Compound & Case & Functional & Remark & Result \\
\hline
Ge dangling bond back-bonded to three Ge atoms near the GeO₂/Ge(001) interface & 1.5 Å into the Ge from interface 2, total charge 0, reaction: Ge• + H2 → Ge-H + H & LC-ωPBE & one path at one site in one model; the released atom ends up bonded, not free; not checked against measurements & energy of the initial state relative to the neutral dangling bond alone and H2 in the gas 0.34 eV; reaction energy from separated reactants to separated products 1.41 eV \\
the gas-phase dissociation InF3(NHMe2) → InF2(NHMe2) + F & - & PBE0-D3(BJ)//ωB97X-D3(BJ) & not checked against measurements & bond dissociation energy at 0 K 4.67 eV \\